[r²SCAN] amorphous 1:2:1 indium-gallium-zinc oxide, Ga atom (neighbours O at 1.89, 1.90, 1.93 and 2.25 Å; H at 1.62 Å; nearest metal Zn at 2.91 Å; 1.62 Å from the defect) at an O vacancy holding two H (charge 0; as two H on metals; the missing O was bonded to 2 Ga and 1 Zn; nearest metals Ga at 1.7 Å, Zn at 2.6 Å, Ga at 2.6 Å, Ga at 3.1 Å and Ga at 3.1 Å) (remark: not checked against measurements; a learned potential made the glass; includes a lasting rearrangement of the glass; with the core hole its sign may differ): initial-state Ga 1s core-level binding energy shift relative to the Ga average in the defect-free film = 0.09 eV, ΔEB(Ga 1s, initial state) with respect to the same site in the defect-free cell = 0.01 eV
[r²SCAN] amorphous Ga2O3, Ga atom (bonded to 4 O; 3.06 Å from the defect) at an O vacancy (charge +2; the missing O was bonded to 4 Ga; nearest metals Ga at 2.0 Å, Ga at 2.1 Å, Ga at 2.5 Å, Ga at 2.7 Å and Ga at 3.1 Å) (remark: not checked against measurements; a learned potential made the glass; without the cell's charged background, about 0.2 eV higher per unit of positive charge; with the core hole its sign may differ): initial-state Ga 1s core-level binding energy shift relative to the Ga average in the defect-free film = -0.41 eV, ΔEB(Ga 1s, initial state) with respect to the same site in the defect-free cell = -0.22 eV
[r²SCAN] amorphous Ga-Zn oxide (Ga:Zn = 5:1), Ga atom (bonded to 4 O; 2.53 Å from the defect) at interstitial H (charge +1; as a hydroxyl; nearest metals Ga at 2.4 Å, Ga at 2.4 Å, Ga at 2.4 Å, Ga at 2.5 Å and Ga at 2.9 Å) (remark: not checked against measurements; a learned potential made the glass; without the cell's charged background, about 0.2 eV higher per unit of positive charge; with the core hole its sign may differ): initial-state Ga 1s core-level binding energy shift relative to the Ga average in the defect-free film = -0.08 eV, ΔEB(Ga 1s, initial state) with respect to the same site in the defect-free cell = 0.07 eV
[r²SCAN] a-In-Ga-O (cation ratio In:Ga = 1:2), Ga atom (bonded to 4 O; to 5 O without the defect; 2.81 Å from the defect) at interstitial H (charge -1; as a hydroxyl; nearest metals Ga at 2.4 Å, In at 2.7 Å, Ga at 2.8 Å, Ga at 3.1 Å and Ga at 3.2 Å) (remark: not checked against measurements; a learned potential made the glass; metals trap two of the electrons, and in HSE06 such forms are almost never as stable as charge +1; includes a lasting rearrangement of the glass; without the cell's charged background, about 0.2 eV higher per unit of positive charge; with the core hole its sign may differ): initial-state Ga 1s core-level binding energy shift relative to the Ga average in the defect-free film = 0.10 eV, ΔEB(Ga 1s, initial state) with respect to the same site in the defect-free cell = 0.43 eV
[r²SCAN] amorphous In-Ga-Zn oxide (In:Ga:Zn = 1:3:2), Ga atom (bonded to 5 O; 3.31 Å from the defect) at an O vacancy holding two H (charge 0; as two H on metals; the missing O was bonded to 1 Ga and 3 Zn; nearest metals Zn at 1.7 Å, Zn at 2.0 Å, Ga at 2.3 Å, Zn at 2.9 Å and Ga at 3.2 Å) (remark: not checked against measurements; a learned potential made the glass; with the core hole its sign may differ): initial-state Ga 1s core-level binding energy shift relative to the Ga average in the defect-free film = 0.01 eV, ΔEB(Ga 1s, initial state) with respect to the same site in the defect-free cell = 0.14 eV
[r²SCAN] amorphous 1:4:1 indium-gallium-zinc oxide, Ga atom (bonded to 5 O; 2.84 Å from the defect) at an O vacancy holding one H (charge +1; as H on metal; the missing O was bonded to 1 In, 1 Ga and 1 Zn; nearest metals Ga at 2.1 Å, Zn at 2.1 Å, In at 2.7 Å, Ga at 2.7 Å and Zn at 3.1 Å) (remark: not checked against measurements; a learned potential made the glass; without the cell's charged background, about 0.2 eV higher per unit of positive charge; with the core hole its sign may differ): initial-state Ga 1s core-level binding energy shift relative to the Ga average in the defect-free film = 0.17 eV, ΔEB(Ga 1s, initial state) with respect to the same site in the defect-free cell = 0.24 eV
[r²SCAN] a-Ga-Zn-O (cation ratio Ga:Zn = 1:1), Ga atom (bonded to 4 O; 3.63 Å from the defect) at an O vacancy holding one H (charge +1; as H on metal; the missing O was bonded to 1 Ga and 2 Zn; nearest metals Zn at 2.0 Å, Ga at 2.1 Å, Zn at 2.3 Å, Ga at 2.9 Å and Ga at 3.2 Å) (remark: not checked against measurements; a learned potential made the glass; without the cell's charged background, about 0.2 eV higher per unit of positive charge; with the core hole its sign may differ): initial-state Ga 1s core-level binding energy shift relative to the Ga average in the defect-free film = 0.41 eV, ΔEB(Ga 1s, initial state) with respect to the same site in the defect-free cell = 0.36 eV
[r²SCAN] amorphous 1:1:2 indium-gallium-zinc oxide, Ga atom (neighbours O at 1.86, 1.93, 2.01 and 2.02 Å; H at 1.64 Å; nearest metal Zn at 3.11 Å; 1.64 Å from the defect) at interstitial H (charge -1; as H on metal; nearest metals Ga at 1.6 Å, In at 2.2 Å, Zn at 2.6 Å, Zn at 2.7 Å and Ga at 3.6 Å) (remark: not checked against measurements; a learned potential made the glass; usually not the lowest form at this charge; includes a lasting rearrangement of the glass; without the cell's charged background, about 0.2 eV higher per unit of positive charge; with the core hole its sign may differ): initial-state Ga 1s core-level binding energy shift relative to the Ga average in the defect-free film = -0.03 eV, ΔEB(Ga 1s, initial state) with respect to the same site in the defect-free cell = -0.40 eV
[r²SCAN] amorphous In-Ga oxide (In:Ga = 2:1), Ga atom (neighbours O at 1.84, 1.88 and 1.92 Å; H at 1.53 Å; nearest metal In at 3.15 Å; 1.53 Å from the defect) at an O vacancy holding two H (charge 0; as two H on metals; the missing O was bonded to 1 In and 2 Ga; nearest metals Ga at 2.0 Å, Ga at 2.1 Å, In at 2.4 Å, In at 2.9 Å and Ga at 3.6 Å) (remark: not checked against measurements; a learned potential made the glass; with the core hole its sign may differ): initial-state Ga 1s core-level binding energy shift relative to the Ga average in the defect-free film = 0.10 eV, ΔEB(Ga 1s, initial state) with respect to the same site in the defect-free cell = -0.08 eV
[r²SCAN] a-In-Ga-O (cation ratio In:Ga = 1:5), Ga atom (bonded to 4 O; 3.35 Å from the defect) at an O vacancy (charge +2; the missing O was bonded to 3 Ga; nearest metals Ga at 1.9 Å, Ga at 2.2 Å, Ga at 2.8 Å, Ga at 3.0 Å and Ga at 3.3 Å) (remark: not checked against measurements; a learned potential made the glass; includes a lasting rearrangement of the glass; without the cell's charged background, about 0.2 eV higher per unit of positive charge; with the core hole its sign may differ): initial-state Ga 1s core-level binding energy shift relative to the Ga average in the defect-free film = -0.44 eV, ΔEB(Ga 1s, initial state) with respect to the same site in the defect-free cell = -0.49 eV
[r²SCAN] amorphous Ga-Zn oxide (Ga:Zn = 1:2), Ga atom (bonded to 4 O; 2.96 Å from the defect) at interstitial H (charge -1; as a hydroxyl; nearest metals Zn at 2.5 Å, Ga at 2.5 Å, Zn at 2.6 Å, Ga at 2.7 Å and Zn at 2.8 Å) (remark: not checked against measurements; a learned potential made the glass; it may ionize in a larger cell; metals trap two of the electrons, and in HSE06 such forms are almost never as stable as charge +1; without the cell's charged background, about 0.2 eV higher per unit of positive charge; with the core hole its sign may differ): initial-state Ga 1s core-level binding energy shift relative to the Ga average in the defect-free film = -0.04 eV, ΔEB(Ga 1s, initial state) with respect to the same site in the defect-free cell = -0.23 eV
[r²SCAN] amorphous 2:3:1 indium-gallium-zinc oxide, Ga atom (bonded to 5 O; to 4 O without the defect; 2.72 Å from the defect) at interstitial H (charge +1; as a hydroxyl; nearest metals Ga at 2.4 Å, Ga at 2.7 Å, Ga at 2.7 Å, Ga at 3.4 Å and In at 3.5 Å) (remark: not checked against measurements; a learned potential made the glass; without the cell's charged background, about 0.2 eV higher per unit of positive charge; with the core hole its sign may differ): initial-state Ga 1s core-level binding energy shift relative to the Ga average in the defect-free film = 0.34 eV, ΔEB(Ga 1s, initial state) with respect to the same site in the defect-free cell = 0.23 eV